Simulation summary

According to HSE06 hybrid DFT, a Hf_Al-Zn_Al pair in AlN (in its lowest form at each charge) (remark: not checked against measurements) has a lowest principal value of the force dipole tensor at defect charge q = -1, Fermi level at the top of the valence band (positive when it dilates the crystal) of 9.0 eV, an intermediate principal value of the force dipole tensor (elastic dipole, positive for dilation of the crystal) in the -1 charge state, EF at the valence band top of 22.5 eV and a most positive principal value of the elastic dipole tensor for charge state -1, Fermi level pinned at the VBM (positive for an expansive defect) of 22.8 eV.

According to DD-r²SCAN, a B_Si-Ga_Si pair in 4H-SiC (in its lowest form at each charge) (remark: not checked against measurements) has a P_min (q = 0), lowest principal value of the elastic dipole tensor Pij (P > 0 for expansion) of -8.1 eV, an intermediate principal elastic dipole component, charge 0 (sign convention: positive = expansive) of 1.1 eV and a largest principal value of the elastic dipole tensor in charge state 0 (positive for lattice expansion) of 2.3 eV.

According to DD-r²SCAN, P on Te's site next to interstitial H in ZnTe in F-43m (in its lowest form at each charge) (remark: not checked against measurements) has a P_min (q = 0), lowest principal value of the elastic dipole tensor Pij (P > 0 for expansion) of -2.3 eV, an intermediate principal elastic dipole component, charge 0 (sign convention: positive = expansive) of -2.3 eV and a largest principal value of the elastic dipole tensor in charge state 0 (positive for lattice expansion) of 0.4 eV.

According to r2SCAN meta-GGA, a Be_Ga-Mn_Ga pair in GaN (in its lowest form at each charge) (remark: not checked against measurements) has a lowest principal value of the force dipole tensor at defect charge q = -1, Fermi level at the top of the valence band (positive when it dilates the crystal) of -9.3 eV, an intermediate principal value of the force dipole tensor (elastic dipole, positive for dilation of the crystal) in the -1 charge state, EF at the valence band top of -7.1 eV and a most positive principal value of the elastic dipole tensor for charge state -1, Fermi level pinned at the VBM (positive for an expansive defect) of -5.0 eV.